amorphous InGaZnO4 quenched at 3 K/ps, Ga atom (bonded to 5 O at 1.85 to 2.22 Å), defect-free, quenched sample 3 by r2SCAN with semicore states (remark: such values missed their lab check; a learned potential made the glass) => ⁷¹Ga NMR quadrupolar coupling parameter C_Q -16.1 MHz